Simulation summary

* interstitial hydrogen in amorphous indium gallium zinc oxide (In:Ga:Zn = 1:1:2), site average: r²SCAN + transition-state theory (remark: a learned potential made the glass; not checked against measurements) common logarithm of the proton jump frequency in s⁻¹ from one O to another over the lowest barrier, charge state +1, at 100 °C 4.8, common logarithm of the proton jump frequency in s⁻¹ from one O to another over the lowest barrier, charge state +1, at 250 °C 7.1, common logarithm of the proton jump frequency in s⁻¹ from one O to another over the lowest barrier, charge state +1, at 400 °C 8.3
* Pca2_1 HfO2 (001) slab in vacuum (6 cation layers), polar axis ∥ c, 1×2 cell (52 Å²), OH⁻ adsorption on the (+) face and H⁺ adsorption on the (−) face, 2 each per cell: r²SCAN+rVV10 (remark: not checked against measurements) polar displacement in the middle of the film as a fraction of the bulk value, along the bulk displacement direction 108 %, magnitude of the in-plane cation off-centering relative to the anions at the slab center 0.015 Å, relative cation–anion displacement at the centre of the film (positive for cations shifted towards the positive surface) 0.311 Å
* amorphous Al2O3 with 7.2 OH per nm², reaction MeSO3H → O3SMe* + H* (by O-H scission; MeSO3H = methanesulfonic acid), 1.11 nm² cell, gas at 10 Pa: transition-state theory on ωB97M-V//r²SCAN+rVV10 (remark: r2SCAN+rVV10 missed its lab check on sticking probabilities; no saddle was found; one patch of a glass that a learned potential made; the product can fall back, so it assumes a further step that takes 1 s; the slab has a lower form) log10(net TOF / s⁻¹) at 150 °C, without competing reactions 4.2, log10(net TOF / s⁻¹) at 250 °C, without competing reactions 0.9, log10(net TOF / s⁻¹) at 350 °C, without competing reactions -1.6, log10(net TOF / s⁻¹) at 450 °C, without competing reactions -3.4
* tetragonal SrTiO3 (space group I4/mcm), vacancy of Ti, charge -1, spin 1/2, about C1 symmetry, nucleus: Sr with 12 O at 2.49 to 2.90 Å, 2.49 Å from the atom with the most spin: PBEsol on HSE06 geometries (remark: this charge is never the stable one; the state is in doubt; some of the distortion may be the host's own) nuclear quadrupole coupling constant of ⁸⁷Sr 23.3 MHz, local spin population from Voronoi analysis 0.000 electrons
* amorphous SiO2 with 4.1 OH per nm², reaction [C5H15N2Si]* + Ru(tmm)(CO)3 → [C5H15N2Si]Ru(tmm)(CO)2* + CO (Ru(tmm)(CO)3 = tricarbonyl(trimethylenemethane)ruthenium) at a full inhibitor layer of tris(dimethylamino)(methyl)silane (bound by SiMe(NMe2)3 + H* → SiC5H15N2* + C2H7N; 1.4 per nm²), 1.45 nm² cell: HSE06-D3(BJ)//r²SCAN+rVV10 (remark: not checked against measurements; an unconfirmed saddle; one patch of a glass that a learned potential made; the slab has a lower form) transition-state level, with the zero of energy at the separated reactants 1.48 eV, activation energy from the adsorbed state 2.18 eV
* clean Ru(0001) surface, reaction [C4H9S]* + HfCp2Cl2 → Cl* + [C4H9S]Hf(C5H5)2Cl (HfCp2Cl2 = dichlorobis(cyclopentadienyl)hafnium) at a full inhibitor layer of butanethiol (bound by BuSH → C4H9S* + ½ H2; 5.7 per nm²), 1.57 nm² periodic slab, gas held at 10 Pa: transition-state theory on optB88-vdW//r²SCAN+rVV10 (remark: not checked against measurements; from a constrained structure, not a true saddle; with estimated vibrations) log10 of the forward rate constant from the adsorbed state (s⁻¹) at 250 °C -62.2
* one NH3 molecule on free-standing graphene with a six-atom hole (one ring) whose 6 rim atoms each carry one H: transition-state theory on r²SCAN+rVV10 (remark: not checked against measurements; rough, by a factor of ten or more; no tunnelling) common logarithm of the passage rate in s⁻¹ through one opening from gas at 1 bar and 25 °C -27.0, log10 of the frequency factor in s⁻¹ for passage through a single pore from the gas at 1 bar, 25 °C 2.7, common logarithm of the passage rate in s⁻¹ through one opening from gas at 1 bar and 400 °C -9.4, log10 of the frequency factor in s⁻¹ for passage through a single pore from the gas at 1 bar, 400 °C 3.8
* gas-phase dissociation Sc(vinyl)Cl2 → ScCl2 + C2H3: CCSD(T)//ωB97X-D3(BJ) (remark: not checked against measurements) dissociation energy at 0 K 3.89 eV
* InGaZnO4 (indium gallium zinc oxide) (space group P2/m), gallium–oxygen divacancy, Ga/Zn row ordering, q = -1, O site with 2 × Ga at 1.88–2.15 Å and 2 × Zn at 1.97 Å: r2SCAN (remark: such values missed their lab check) initial-state O 1s BE shift vs. pristine bulk (one atom at 2.4 Å from the defect center, lower-valued of 2 distinct environments there) -1.33 eV, initial-state O 1s core-level binding energy shift relative to the pristine crystal for an atom 2.4 Å from the defect center (higher value of 2 inequivalent site types at that distance) -1.01 eV, initial-state ΔBE(O 1s) vs. defect-free crystal (single atom at r = 2.7 Å from defect center) -1.66 eV, initial-state ΔBE(O 1s) vs. defect-free crystal (single atom at r = 2.8 Å from defect center) -1.64 eV, ΔE_B(O 1s) relative to the perfect crystal (initial state, mean of 2 atoms 3.0 Å from the defect centre) 0.55 eV, ΔE_B(O 1s) relative to the perfect crystal (initial state, mean of 2 atoms 3.3 Å from the defect centre) 0.05 eV
* gaseous PtCl2(CO), name: carbonyldichloroplatinum: r²SCAN-D4//ωB97X-D3(BJ) (remark: not checked against measurements) vertical ionization potential 9.60 eV, adiabatic ionisation energy 9.56 eV, vertical electron affinity 2.44 eV, EA_ad 3.19 eV, anion vertical detachment energy 3.69 eV
* gas-phase reaction [B(SMe)3]2 → 2 B(SMe)3: ωB97M(2)//PBE0-D3(BJ) (remark: not checked against measurements; the dimer is a loose pair) dissociation enthalpy at 298 K 32.9 kJ/mol
* CoSi2 (cobalt silicide) (space group Fm-3m), interstitial Ni diffusion: r2SCAN Bader charge of Ni in the lowest-energy configuration -1.14 e, magnetic moment of the nickel atom in the minimum-energy configuration 0.0 μ_B, ΔV_rel (ground state) 3.4 Å3, d_min(Ni-Si) in the lowest-energy configuration 2.32 Å
* the gas-phase dissociative ionization e⁻ + Ti(C5Me5)(OMe)2 → Ti(OMe)2 + C5Me5⁺ + 2 e⁻: r²SCAN-D4//ωB97X-D3(BJ) (remark: not checked against measurements) 0 K thermochemical limit for the reaction 10.40 eV
* gaseous MoO2Cl(OH)⁻, doublet, anion of: chloro(hydroxo)dioxomolybdenum: ωB97X-D3(BJ) maximum O–Mo–O valence angle 116 degrees
* electron-impact dissociative attachment of OsBr3 gas forming OsBr2 and Br⁻: ωB97M-V//ωB97X-D3(BJ) (remark: not checked against measurements) 0 K thermochemical limit for the reaction -0.90 eV
* reaction Si2Cl6* → 2 SiCl3* on Si-terminated hexagonal MoSi2(10-11): harmonic transition-state theory on rev-vdW-DF2 (remark: this method missed its lab check on barriers; a lower path, on which other bonds change too, may exist; only an estimate, as no saddle converged) base-10 logarithm of the forward reaction rate constant in s⁻¹ at 200 °C -0.6, base-10 logarithm of the forward reaction rate constant in s⁻¹ at 300 °C 1.8, base-10 logarithm of the forward reaction rate constant in s⁻¹ at 400 °C 3.5, base-10 logarithm of the per-site reverse rate constant in s⁻¹ at 300 °C and unit coverages -5.3, common logarithm of the reaction probability per molecule striking the surface from the gas at 300 °C -10.7
* Al/Co-terminated CoAl(110) with adsorbed SiN: rev-vdW-DF2 shortest N-Al distance (adsorbate N, surface Al) 1.82 Å, shortest N-Co distance (adsorbate N, surface Co) 1.99 Å, shortest Si-Co distance (adsorbate Si, surface Co) 2.56 Å, shortest Si-Al distance (adsorbate Si, surface Al) 2.62 Å, intra-adsorbate N–Si bond length 1.69 Å
* the gas-phase reaction Ti(MeCp)(OiPr)3 → Ti(MeCp)(OH)(OiPr)2 + propene: r²SCAN-D4//PBE0-D3(BJ) (remark: not checked against measurements) molar enthalpy of reaction, Δ_rH_m, at 298 K 77.4 kJ/mol
* Co at the Σ11 (113)[1-10] symmetric tilt grain boundary in fcc Rh, substituting for Rh, 1.19 solute atoms per nm²: LDA + Landauer transport (remark: the same calculation in r2SCAN missed its lab check on pure metals' clean boundaries; what a magnetic solute adds depends strongly on the functional; may not be converged) increase in resistance-area product over the clean boundary 0.019 fΩ m², RA product 0.220 fΩ m², electron reflection coefficient R (mean) 34.0 %, area-normalised Landauer conductance, G/A 1.551 ×10¹⁵ S/m²
* clean Si(111)-2×2 with adatoms, band of the antisymmetric Si-H stretch of SiH3 bonded to Si (one mode per cell) at the reacting site after the step Si2H6(g) → Si2H5* + H* (at an adatom and the nearest rest atom (bare Si and bare Si)), A_cell = 1.5 nm²: r²SCAN+rVV10 (remark: the product may have lower forms) avg. bond length (stretching bonds) 1.485 Å, Cartesian force constant of the bonded pair projected onto the bond axis 16.6 eV/Å²
* reaction Ir(acac)3* → Ir(acac)2* + acac* on Si-terminated IrSi(011) (axes b < a < c), acac: acetylacetonate: rev-vdW-DF2 (remark: this method puts whole depositions too far uphill) reaction energy for separately adsorbed reactants and products -3.34 eV
* the reaction SiIN(C(CH3)(NCH(CH3)2))(CH(CH3)2)* → SiN(C(CH3)(NCH(CH3)2))(CH(CH3)2)* + I* on Ni/Si-terminated NiSi(111): harmonic transition-state theory on rev-vdW-DF2 (remark: this method missed its lab check on barriers; the saddle has no imaginary mode on a rigid slab) base-10 logarithm of the per-site reverse rate constant in s⁻¹ at 300 °C and unit coverages 3.1
* rutile TiO2 supercell (12 formula units) containing 1 oxygen vacancy and 1 Ca substituting for Ti, Pm-symmetry configuration, lowest in energy of those found, stress σ = 0: DD-PBE0 on r²SCAN+rVV10 geometries (remark: not checked against measurements; the rutile cell is partly reconstructed; the rutile cell can't hold a distortion that may lower it) calculated bandgap 3.40 eV
* Zn/Hf co-doped rocksalt GaN with 16.7% Zn and 16.7% Hf on the cation sites, unstressed, disorder represented by a single Ga32Zn8Hf8N48 quasirandom cell: HSE06 on r²SCAN+rVV10 geometries (remark: this method missed its lab check) calculated bandgap (counting any defect levels) 2.60 eV
* clean Ir(111) surface, C atom (bonded to O and S, and to Ir of the surface) of intact adsorbed COS, adsorbate coverage of 0.98 per nm²: PBEsol ΔSCF on r²SCAN+rVV10 geometries (remark: not checked against measurements; at best metastable, as a reacted form is lower) XPS chemical shift of C 1s vs. C bonded to O and S in the free COS molecule, corrected by adding the adsorbate-free surface's work function -3.16 eV
* CdS (cadmium sulfide) (space group P6_3mc), IDB* inversion domain boundary on (11-20), spacing between periodic images d = 30 Å: HSE06 on r²SCAN geometries (remark: not checked against measurements; a shift away from the gap comes only from the repetition) calculated band gap reduction -0.012 eV, VBM shift relative to the perfect crystal 0.009 eV, conduction band minimum relative to that of the pristine bulk 0.021 eV
* the gas-phase ion-pair formation e⁻ + InCl(NH2)2 → In(NH2)2⁺ + Cl⁻ + e⁻: CCSD(T)//ωB97X-D3(BJ) (remark: not checked against measurements) 0 K thermochemical limit for the reaction 7.22 eV
* hydroxylated monoclinic ZrO2(-111) surface (4.5 bridging OH/nm²), P atom (in C4H10O3P; bonded to 3 O and C) of reacted BuPO3H2 (split into C4H10O3P (on Zr) and H (on O)), adsorbate coverage of 0.75 per nm²: PBEsol ΔSCF on r²SCAN+rVV10 geometries (remark: its lab check passed, but had no case like this; other products may be lower) P 2p3/2 binding energy (referenced to the vacuum level of the adsorbate-free surface, calibrated to one measured line) 137.56 eV
* C_Se in free-standing puckered monolayer GeSe: HSE06 (remark: such sites, shapes and spins missed their lab check) overall spin moment when the charge is -2 0.0 μ_B, shortest C–Ge interatomic distance at charge -2 1.93 Å, atomic charge of C by Bader partitioning, total charge -2 -1.60 e
* TiRhSi (titanium rhodium silicide) (space group Pnma), DFT-r2SCAN optimised structure, b_0 < a_0 < c_0: PBEsol + Boltzmann transport with a constant mean free path (remark: the same calculation in r2SCAN missed its lab check) single-band carrier concentration at 295 K from the absolute value of the mean R_H 7.62 ×10²² cm⁻³, Hall mobility at 295 K divided by the mean free path in nm 0.537 cm²/(V s)
* interstitial O in amorphous In-Zn oxide (In:Zn = 1:2), at a site where it rests at charge 0 as a peroxide ion, with O bonded to Zn at 2.04 Å, Zn at 2.05 Å, Zn at 2.11 Å, and O bonded to Zn at 2.01 Å, Zn at 2.02 Å, Fermi level at the conduction band minimum, against ½O2: r2SCAN (remark: a learned potential made the glass; not checked against measurements, and a related check on crystals missed; one site in one model) E_f (q = 0) 0.29 eV
* hydroxylated (0001) surface of wurtzite ZnO with 5.6 bridging OH groups per nm², reaction MoO2Cl2 → MoO2Cl* + Cl*, slab cell with a surface area of 1.08 nm²: r²SCAN+rVV10 (remark: this method missed its lab check on barriers; a higher saddle may lie on the way; a lower path may exist; other bonds change too; the polar slab has an unscreened field) transition-state level, with the zero of energy at the separated reactants -3.42 eV